Simulation summary

With HSE, we obtain for a neutral gallium-on-palladium antisite defect (Ga_Pd) in intermetallic RuPdGa₂ (Fm3̄m) (simulation box of 32 atoms) a density of states within about 0.4 eV of the Fermi energy of 0.338 states/eV per atom. Calculations on MgPt2Ga (I4/mmm) with r²SCAN yield a density of states within about 0.4 eV of the Fermi energy of 0.238 states/eV per atom. Calculations on germanium at the silicon position (Ge_Si) (next to 5 Si, 4 V and 1 W) in VW₂MoSi₈ (vanadium tungsten molybdenum silicide) (P4/mmm) (1/32 substitution) with GGA-PBEsol yield a density of states within about 0.4 eV of the Fermi energy of 0.233 states/eV per atom. With r2SCAN+rVV10, we obtain for Ni substituting for Au in TiAu4 (C2/m) (1 in 24) a density of states within about 0.4 eV of the Fermi energy of 0.512 states/eV per atom. With GGA-PBEsol, we obtain for intermetallic WMoSn (I4/mmm) a density of states within about 0.4 eV of the Fermi energy of 0.399 states/eV per atom. With r²SCAN, we obtain for niobium at the tantalum position (Nb_Ta) in intermetallic Ta₄Mo₅ (I4/mmm) (1/12 substitution) a density of states within about 0.4 eV of the Fermi energy of 0.655 states/eV per atom. Calculations on intermetallic Nb₆MoMn (Cmmm) with BEEF-vdW yield a density of states within about 0.4 eV of the Fermi energy of 0.929 states/eV per atom. Calculations on manganese at the ruthenium position (Mn_Ru) in intermetallic Ru₂PtGa₃ (P4/mmm) (1/8 substitution) with BEEF-vdW yield a density of states within about 0.4 eV of the Fermi energy of 0.389 states/eV per atom, a spin polarization near the Fermi level of -13.95 %, a net spin magnetic moment per cell of 3.455 μ_B and a largest on-site spin moment of 3.092 μ_B. Calculations on Ge₂Si₅C (Amm2) with HSE yield a density of states within about 0.4 eV of the Fermi energy of 0.035 states/eV per atom. Calculations on intermetallic LaScAl₂ (P4/mmm) with MS-PBEl yield a density of states within about 0.4 eV of the Fermi energy of 0.568 states/eV per atom. With r²SCAN, we obtain for a neutral cobalt-on-aluminum antisite defect (Co_Al) in intermetallic TiCoNi₂Al₄ (P4/mmm) (simulation box of 32 atoms) a density of states within about 0.4 eV of the Fermi energy of 0.558 states/eV per atom. With r2SCAN+SOC, we obtain for a neutral Pd interstitial in Y4Pd3Cu (Pmm2) (32-atom cell) a density of states within about 0.4 eV of the Fermi energy of 0.637 states/eV per atom. Calculations on nickel at the copper position (Ni_Cu) in SrAuCuSi₂ (strontium gold copper silicide) (I4̄m2) (1/5 substitution) with rMS-RPBEl yield a density of states within about 0.4 eV of the Fermi energy of 0.365 states/eV per atom. Calculations on a neutral Ir interstitial in IrAl5 (I4/mcm) (48-atom cell) with r²SCAN yield a density of states within about 0.4 eV of the Fermi energy of 0.254 states/eV per atom. With rMS-RPBEl, we obtain for a neutral Cl-on-Se antisite (site 3 of 3) in WSe6ICl6 (P-1) (28-atom cell) a density of states within about 0.4 eV of the Fermi energy of 0.551 states/eV per atom. Calculations on a neutral Pt interstitial in Mg3Y3PtCuAl (P3) (27-atom cell) with r2SCAN+rVV10 yield a density of states within about 0.4 eV of the Fermi energy of 0.615 states/eV per atom. With HSE, we obtain for intermetallic SrMgAl₄ (P3̄m1) (remark: doubtful) a density of states within about 0.4 eV of the Fermi energy of 0.426 states/eV per atom. Calculations on MgCu2Zn4 (I4/mmm) with HSE yield a density of states within about 0.4 eV of the Fermi energy of 0.255 states/eV per atom. Calculations on palladium at the gold position (Pd_Au) in intermetallic Hf₄Pt₃Au (Pm) (1/4 substitution) with r2SCAN+rVV10 yield a density of states within about 0.4 eV of the Fermi energy of 0.588 states/eV per atom. With optB88-vdW, we obtain for molybdenum at the tungsten position (Mo_W) in BaW₄O₁₂ (barium tungsten oxide) (Im3̄m) (1/8 substitution) a density of states within about 0.4 eV of the Fermi energy of 0.179 states/eV per atom. With r²SCAN, we obtain for a neutral tantalum-site vacancy (V_Ta) (site 2 of 2) in Zr₃Ta₂Ti₃Si₈ (zirconium tantalum titanium silicide) (Pm) (simulation box of 32 atoms) a density of states within about 0.4 eV of the Fermi energy of 0.395 states/eV per atom. Calculations on InBPAs (Pmm2) with OFR2 yield a density of states within about 0.4 eV of the Fermi energy of 0.080 states/eV per atom. With LDA, we obtain for CaRuZn (C2/m) a density of states within about 0.4 eV of the Fermi energy of 0.630 states/eV per atom. Calculations on Mo₃VSe₄Te₄ (P1) with HSE yield a density of states within about 0.4 eV of the Fermi energy of 0.266 states/eV per atom, a spin polarization near the Fermi level of -10.51 % and a largest on-site spin moment of 1.463 μ_B.